DFT results

- tetragonal Y-Hf-Ni compound YHfNi2 [P4/mmm, No. 123]: rev-vdW-DF2 formation energy -0.46 eV/atom
- hexagonal Er-Pt-Zn compound ErPt2Zn3 [P6/mmm, No. 191]: PBEsol (remark: doubtful: the run may have ended in a false, metastable or unconverged electronic or spin state) formation energy -0.64 eV/atom
- orthorhombic ordered Cd0.6Hg0.4Te [Imm2, No. 44]: PBEsol formation energy -0.28 eV/atom
- rhombohedral MnCu2TeO6 [R3, No. 146]: PBEsol formation energy -0.99 eV/atom
- hexagonal titanium iron arsenide TiFeAs [P-62m, No. 189]: HSE06 (remark: doubtful: it includes the strain energy of another functional's geometry) formation energy -0.33 eV/atom
- monoclinic GaSb3P3As [Pm, No. 6]: SCAN+rVV10 formation energy 0.08 eV/atom
- rhombohedral MgSc2SiS6 [R-3, No. 148]: HSE06 formation energy -1.43 eV/atom
- In2B2N3As [P3m1]: HSE06 (remark: doubtful: it includes the strain energy of another functional's geometry) formation energy 0.00 eV/atom